DFT results

Ti<sub>2</sub>Mo<sub>6</sub>CN<sub>3</sub> [C2, no. 5], neutral Mo vacancy (VMo) (next to 3 N), 36-atom cell, chemical potentials of the pure elements by DFT-HSE06 (remark: doubtful: it includes the strain energy of another functional's geometry) → formation enthalpy 2.9 eV
V2WB6 [P6/mmm], Mo substituting for V, 1 in 6 by SCAN → mean density of states in a window of roughly ±0.4 eV centred on E<sub>F</sub> 0.425 states/eV per atom
Fr<sub>2</sub>TlRhF<sub>6</sub> (110) surface [Fm-3m, no. 225], 13.1 Å thick by DFT-r2SCAN → E<sub>surf</sub> 0.3 J m-2
zinc-blende GaP [F-43m], Br substituting for P, 1 in 16 by DFT-r2SCAN → ΔE<sub>sub</sub> 2.8 eV
Pd<sub>8</sub>AuSn<sub>2</sub> (001) surface [Immm, no. 71], 12.0 Å thick by DFT-HSE06 → calculated energy gap 0.0 eV
CuBC4N4 [P-43m], Zn substituting for C, 1 in 16 by DFT (LDA) (remark: doubtful) → calculated width of the largest electronic gap close to E<sub>F</sub> 2.036 eV
Mo3Ga3B [Imm2] by HSE12s (remark: doubtful: it includes the strain energy of another functional's geometry) → mixing enthalpy with respect to Immm Mo<sub>3</sub>B<sub>4</sub> and Immm Mo<sub>3</sub>Ga<sub>4</sub> 297.2 meV per atom
SrCuMnSe3 [P21/m] by DFT-HSE06 → mean density of states in a window of roughly ±0.4 eV centred on E<sub>F</sub> 0.205 states/eV per atom, spin polarisation near the Fermi level 89.43 %, maximum local spin moment 4.161 μ_B
FeSi<sub>2</sub> (iron disilicide) [P4<sub>2</sub>/mnm, no. 136] by WC → calculated energy gap 0.3 eV [expt.: FeSi2 (β, Cmce): band gap = 0.85 eV (direct, approximate)]
Ta<sub>2</sub>WTiC<sub>4</sub> (100) surface [I-4m2, no. 119], 8.8 Å thick by r2SCAN+SOC → electron work function 3.7 eV
Cs<sub>4</sub>RhO<sub>4</sub> [I4/m, no. 87], F on the O site (FO), 1 out of 16 by SevenNet-0+D3(BJ) (machine-learned potential) (remark: not the ground state) → ΔE<sub>sub</sub> -2.2 eV
B2 PdAl, vanadium on the Al site, 1 out of 16 by DFT-HSE06 (remark: doubtful) → ΔE<sub>sub</sub> 1.1 eV
Heusler VNi<sub>2</sub>Al, Co on the Ni site (Co<sub>Ni</sub>), 1 out of 16 by r2SCAN+rVV10 (remark: doubtful) → total spin magnetic moment of the cell 2.887 μ_B
1T-VSe2 [P-3m1], Nb substituting for V, 1 in 9 by rVV10 → ΔE<sub>sub</sub> -0.4 eV
VRh<sub>2</sub>Ga [P4/mmm, no. 123] by DFT-PBEsol → mean density of states in a window of roughly ±0.4 eV centred on E<sub>F</sub> 0.665 states/eV per atom
Mg<sub>2</sub>SiO<sub>4</sub> (dimagnesium silicate) [P-3m1, no. 164], Pd on the Si site (PdSi), 1 out of 6 by DFT-r2SCAN → ΔE<sub>sub</sub> 9.8 eV